Computed values

Ti$_{2}$VS$_{4}$Se$_{2}$ (P3m1, #156), Sb atom occupying a Se lattice site (site 2 of 2), substituted fraction x = 1/8 | PBE+D3(BJ) | density of states within about 0.4 eV of the Fermi level 0.454 states/eV per atom | spin polarisation near the Fermi level 21.62 % | net spin moment of the cell 3.967 μB | largest spin moment on one atom 0.963 μB
Ga$_{2}$NP (P3m1, #156), S atom occupying a P lattice site, 25% S doping, -4.5% biaxial strain in the (0001) plane | PBE | density of states within about 0.4 eV of the Fermi level 0.144 states/eV per atom
intermetallic Ag$_{2}$NiSn (P4/nmm, #129) | PBEsol | density of states within about 0.4 eV of the Fermi level 0.471 states/eV per atom
MoReS$_{2}$Te$_{2}$ (Imm2, #44), P atom occupying a S lattice site (next to 1 Mo and 2 Re), 25% P-doped | rSCAN | density of states within about 0.4 eV of the Fermi level 0.508 states/eV per atom
calcium indium silicide CaIn$_{2}$Si$_{2}$ (P4mm, #99), Pb atom occupying an In lattice site (site 1 of 2), 12.5% Pb-doped | PBE | density of states within about 0.4 eV of the Fermi level 0.201 states/eV per atom
palladium cobalt iridium silicide PdCoIr$_{2}$Si$_{8}$ (Cmmm, #65) | PBE | density of states within about 0.4 eV of the Fermi level 0.271 states/eV per atom
IrCoCu2Al4 (P4mm) | PBEsol | density of states within about 0.4 eV of the Fermi level 0.309 states/eV per atom | spin polarisation near the Fermi level 0.73 % | largest spin moment on one atom 0.469 μB
TaMoS$_{2}$Se$_{2}$ (P3m1, #156) | LDA (remark: doubtful) | density of states within about 0.4 eV of the Fermi level 0.361 states/eV per atom
Sc3AlN (Pm-3m), neutral N vacancy, 40-atom cell | rVV10 | density of states within about 0.4 eV of the Fermi level 0.538 states/eV per atom
rhombohedral Bi, substitutional Sb, 6.25% Sb-doped | r2SCAN (remark: doubtful) | density of states within about 0.4 eV of the Fermi level 0.131 states/eV per atom
Hf4CN2 (I-4m2), Sn substituting for Hf (4-fold site), 1 in 20 | r2SCAN | density of states within about 0.4 eV of the Fermi level 0.400 states/eV per atom
Si$_{2}$CGe (Pm, #6), neutral missing C atom (site 1 of 3), cell size N$_{atoms}$ = 24 | LDA | density of states within about 0.4 eV of the Fermi level 0.201 states/eV per atom
intermetallic La$_{2}$Pt$_{3}$AuSn$_{4}$ (Amm2, #38) | LDA | density of states within about 0.4 eV of the Fermi level 0.493 states/eV per atom
zirconium vanadium nitride ZrVN$_{2}$ (P-3m1, #164), Ti atom occupying a Zr lattice site, 1 in every 9, with -4.5% equibiaxial strain parallel to (0001) in the ordered crystal's frame | r2SCAN | density of states within about 0.4 eV of the Fermi level 0.529 states/eV per atom
Al8BC5 (R-3m) | PBEsol (remark: doubtful) | density of states within about 0.4 eV of the Fermi level 0.169 states/eV per atom
tungsten nitride WN (P6$_{3}$/mmc, #194), Bi atom occupying a W lattice site (site 1 of 2), 25% Bi-doped | r2SCAN+rVV10 | density of states within about 0.4 eV of the Fermi level 0.339 states/eV per atom